DFT results

[r2SCAN+rVV10] (111) surface of rhodium carrying 4.0 F per nm² on the terrace, etch step *RhF2 + *F → RhF3(g) (the Rh is an adatom, and takes F from the terrace), 0.99 nm² slab cell (remark: not checked against measurements; its electronic state is in doubt; r2SCAN+rVV10's magnetism here may be an artefact): energy change of the surface reaction up to the adsorbed products, without desorption = 0.27 eV, ΔEr to the lowest-energy adsorbed product found = 0.08 eV
[optB88-vdW//rev-vdW-DF2] CH3* + O* → CH2* + OH* on Cu(111) (remark: not checked against measurements): reaction energy with each species adsorbed separately = 0.25 eV
[optB88-vdW//rev-vdW-DF2] N2H4* + F* → NH2NH* + HF* on Mo(111) (remark: not checked against measurements): reaction energy with each species adsorbed separately = 0.43 eV
[optB88-vdW//rev-vdW-DF2] the reaction CHNH* → CNH* + H* on Ru(10-11) (remark: not checked against measurements): reaction energy with each species adsorbed separately = 0.04 eV